First-principles data

Crystal; System; Theory; Remark; Result
tetragonal BaTiO3(001) thin film (space group P4mm) with platinum (001) top and bottom electrodes shorted together; 17 cation planes thick, ending in BaO, at -1% biaxial strain, fcc Pt strained to fit the film, abrupt single-domain model, planes counted from the interface that the polarization points away from; r²SCAN+rVV10; not checked against measurements; "cation–anion polar displacement along the film normal in cation plane 1 0.40 Å; cation–anion polar displacement along the film normal in cation plane 2 0.17 Å; cation–anion polar displacement along the film normal in cation plane 3 0.18 Å; cation–anion polar displacement along the film normal in cation plane 4 0.18 Å; cation–anion polar displacement along the film normal in cation plane 5 0.18 Å; cation–anion polar displacement along the film normal in cation plane 6 0.18 Å"
the gas-phase ligand exchange NiCl2 + Al(CH3)3 → Ni(CH3)Cl + Al(CH3)2Cl; -; PBE0-D3(BJ)//ωB97X-D3(BJ); not checked against measurements; ΔH_rxn at 298 K -15.0 kJ mol⁻¹
the reaction SiClOH* → SiOH* + Cl* on Si-terminated tetragonal MoSi2(112); -; harmonic transition-state theory on rev-vdW-DF2; this method missed its lab check on barriers; "200 °C forward rate constant, log10(k/s⁻¹) 9.5; 300 °C forward rate constant, log10(k/s⁻¹) 10.2; 400 °C forward rate constant, log10(k/s⁻¹) 10.6"
dissociation of NbOBr into NbO and Br in the gas phase; -; r²SCAN-D4//ωB97X-D3(BJ); not checked against measurements; BDE(0 K) 3.92 eV
gas-phase reaction ZrFCl3 → ZrFCl2 + Cl; -; r²SCAN-D4//PBE0-D3(BJ); not checked against measurements; BDE at 298 K 485.8 kJ mol⁻¹
free-standing Hf0.5Zr0.5O2 slab (parent phase: polar orthorhombic Pca21, orientation: (111), cation layers: 6); polar axis along c, alternating Hf/Zr layers, 2 OH⁻ added to the positive face and 2 H⁺ to the negative face per 1×2 cell (91 Å²); LDA on r²SCAN+rVV10 geometries; not checked against measurements; "γ_surf (mean of both faces, relative to the crystal and free H2O at 0 K) 1.1 J m⁻²; excess energy over the bulk monoclinic (P21/c) polymorph and free H2O molecules at 0 K 311.6 meV per cation; E_rel of the parent crystal (reference: bulk monoclinic P21/c) 43.3 meV per cation; H2O adsorption energy per pair of charges placed on the faces, relative to the clean slab (negative if exothermic) -2.740 eV"
gaseous [TaF5]2; name: tantalum pentafluoride dimer; ωB97M-V without VV10//ωB97X-D3(BJ); -; electric dipole moment 0.00 D
monoclinic (P21/c) ZrO2 with Si on 6.25% of the cation sites and Sn on 6.25% of the cation sites; stress-free, one quasi-random Zr28Si2Sn2O64 cell; r²SCAN+rVV10; "not checked against measurements; the monoclinic phase is strongly distorted; a more distorted form of the stress-free monoclinic phase is lower"; "bulk modulus (Voigt–Reuss–Hill average) 193 GPa; isotropic aggregate shear modulus, (GV + GR)/2 81 GPa"
the gas-phase reaction Ru2O2F8 → 2 RuOF4; -; r²SCAN-D4//PBE0-D3(BJ); not checked against measurements; enthalpy of dissociation at 298 K 19.2 kJ mol⁻¹
wurtzite GaN; gold in an interstitial position (Au_i), spin magnetic moments of 0 and 1 μB in charge states +1 and 0, respectively, metastable in charge state +1; r2SCAN meta-GGA; "one vibration describes it poorly; from an extrapolated curve; such barriers missed their lab check, and real ones can be far lower"; "Marcus barrier for conduction-band electron capture by the +1 charge state 0.22 eV; nonradiative hole capture barrier in the Marcus approximation, charge state 0 before capture 0.49 eV"
amorphous multicomponent oxide with In, Ga and Zn cations in a mole ratio of 10:1:1; "In atom (bonded to 6 O; 3.84 Å from the defect) at an O vacancy (charge +2; the missing O was bonded to 3 In and 1 Zn; nearest metals Zn at 2.3 Å, In at 2.3 Å, In at 2.4 Å, In at 2.7 Å and Zn at 3.1 Å)"; HSE06 on r²SCAN geometries; "such values missed their lab check, which had only other elements; a learned potential made the glass"; C_Q (e²qQ/h) of ¹¹⁵In -261 MHz
amorphous Si3N4 with 4.3×10¹⁴ cm⁻² NH2 and 4.3×10¹⁴ cm⁻² NH; "reaction N-H* + MoCl5 → N-MoCl4* + HCl at a full inhibitor layer of trichloro(propyl)silane (bound by Si(nPr)Cl3 + H* → SiC3H7Cl2* + HCl; 2.6 per nm²), less one molecule per cell,, 1.16 nm² slab cell, gas phase at 10 Pa"; transition-state theory on r²SCAN+rVV10; "not checked against measurements; from a constrained structure, not a true saddle; its edge-sharing tetrahedra may be unusually reactive; one patch of a glass that a learned potential made; the slab has a lower form; with estimated vibrations"; "Arrhenius Ea of the reaction from the adsorbed state at 400 °C 1.21 eV; log₁₀ of the Arrhenius prefactor for the surface reaction starting from the adsorbed state, in s⁻¹, at 400 °C 13.2; log10 of the surface reaction rate constant relative to the adsorbed state, k in s⁻¹, T = 400 °C 4.1; log10 of the reaction probability at 400 °C -9.6"
the gas-phase ion-pair formation e⁻ + SiMe(OMe)3 → Si(OMe)3⁺ + CH3⁻ + e⁻; -; PBE0-D3(BJ)//ωB97X-D3(BJ); not checked against measurements; thermodynamic threshold energy at 0 K 10.24 eV
polar orthorhombic (Pca21) HfO2; (001) film at +1% biaxial strain, uniform polarization reversal through the tetragonal structure; r²SCAN+rVV10; -; "mean anion displacement relative to the cations 0.554 Å; Z* of an anion averaged over its travel -1.91 e"
acetic acid vapor adsorbed on unpassivated Pt(111); intact molecule, surface coverage 0.94 nm^-2; vdW-DF2; -; d_min(O_ads-Pt_surf) 2.36 Å
CHOH(a) → CH(a) + OH(a) on the tungsten (110) surface; -; harmonic transition-state theory on RPBE//rev-vdW-DF2; -; "200 °C forward rate constant, log10(k/s⁻¹) 13.0; 300 °C forward rate constant, log10(k/s⁻¹) 13.0; 400 °C forward rate constant, log10(k/s⁻¹) 13.1; log10 of the reverse rate constant in s⁻¹ at 300 °C, per site at unit coverages -5.7"